First-principles data

platinum replacing one tantalum atom 0.9 Å below the nitrogen-terminated (101̄1) face of ε-phase TaN
functional: BEEF-vdW on rescaled rev-vdW-DF2 geometries
remark: the same calculation in rev-vdW-DF2 missed its lab check on pure metals; a host atom moved far off its site
ΔE_sub (Pt from Pt(s), Ta to Ta(s)): 1.90 eV
impurity segregation energy, E(this site) − E(same site type 3.3 Å deep): -1.91 eV

substitutional Ti at the Ni site 4.3 Å below the Al-terminated NiAl(100) surface
functional: rev-vdW-DF2
remark: this method missed its lab check on pure metals; the clean slab may be magnetic
formation energy of substitutional Ti on the Ni site, referenced to solid Ti and ferromagnetic solid Ni: 1.88 eV

substitutional Zr at the Mo site 2.4 Å below the Si-terminated (101̄1) surface of hexagonal MoSi₂
functional: r²SCAN+rVV10 on rescaled rev-vdW-DF2 geometries
remark: the same calculation in rev-vdW-DF2 missed its lab check on pure metals
ΔE_sub (Zr from Zr(s), Mo to Mo(s)): 0.37 eV
impurity segregation energy, E(this site) − E(same site type 4.6 Å deep): 0.07 eV

stepped Ir(211) with one Ir atom at a depth of 2.2 Å replaced by H, H off-centre in the vacancy, vacancy formation energy included
functional: r²SCAN+rVV10 on rescaled rev-vdW-DF2 geometries
remark: the same calculation in rev-vdW-DF2 missed its lab check on pure metals; metastable, as the impurity lies lower away from the site
E_sub(H_Ir), references ½ H₂ gas and solid Ir: 1.10 eV
impurity segregation energy, E(this site) − E(same site type 4.6 Å deep): -0.84 eV

In in place of one Ti atom 0.2 Å below the TiN(100) surface, In relaxes off the site
functional: rev-vdW-DF2
remark: this method missed its lab check on pure metals; run without spin, though it may be magnetic
energy change on replacing one titanium atom with indium drawn from gaseous InH₃ less 3/2 H₂, the removed atom going to solid titanium: 1.27 eV
impurity segregation energy, E(this site) − E(same site type 4.2 Å deep): -2.90 eV

Zr in place of one Ti atom 4.5 Å below the Ti(0001) surface
functional: rev-vdW-DF2
remark: this method missed its lab check on pure metals; magnetic, but relaxed without spin
ΔE_sub (Zr from Zr(s), Ti to Ti(s)): 0.19 eV

Rh_Ni in δ-Ni₂Si(100) (Ni-terminated, 4.4 Å below the surface), lattice parameters b < a < c
functional: RPBE on rescaled rev-vdW-DF2 geometries
remark: the same calculation in rev-vdW-DF2 missed its lab check on pure metals; the clean slab may be magnetic
formation energy of substitutional Rh on the Ni site, referenced to solid Rh and ferromagnetic solid Ni: -0.34 eV

Ag substituting for one Si atom at a depth of 2.8 Å in Si/Ti-terminated C54-TiSi₂(131), indexed with a < b < c
functional: rev-vdW-DF2
remark: this method missed its lab check on pure metals
ΔE_sub (Ag from Ag(s), Si to Si(s)): 2.03 eV
impurity segregation energy, E(this site) − E(same site type 4.6 Å deep): -0.19 eV

Al-terminated Al₃Ti(110) surface with one Al atom at 1.1 Å depth replaced by Zr
functional: r²SCAN+rVV10 on rescaled rev-vdW-DF2 geometries
remark: the same calculation in rev-vdW-DF2 missed its lab check on pure metals
ΔE_sub (Zr from Zr(s), Al to Al(s)): 0.52 eV
impurity segregation energy, E(this site) − E(same site type 4.0 Å deep): 0.00 eV

substitutional Zr at a lattice site 1.7 Å below the ferromagnetic Ni(100) surface
functional: rev-vdW-DF2
remark: this method missed its lab check on pure metals
formation energy of substitutional Zr on the Ni site, referenced to solid Zr and ferromagnetic solid Ni: -1.15 eV
impurity segregation energy, E(this site) − E(same site type 5.2 Å deep): -0.19 eV

single Co-for-Ru substitution in the uppermost atomic plane of Ru(101̄1)
functional: RPBE on rescaled rev-vdW-DF2 geometries
remark: the same calculation in rev-vdW-DF2 missed its lab check on pure metals
Co-for-Ru replacement energy (reference states: ferromagnetic solid for Co, elemental solid for Ru): 0.03 eV

Rh substituting for one Co atom at a depth of 3.0 Å in Co/Si-terminated CoSi(100)
functional: r²SCAN+rVV10 on rescaled rev-vdW-DF2 geometries
remark: the same calculation in rev-vdW-DF2 missed its lab check on pure metals; the slab may have a lower magnetic state; the clean slab may be magnetic
formation energy of substitutional Rh on the Co site, referenced to solid Rh and ferromagnetic solid Co: -0.28 eV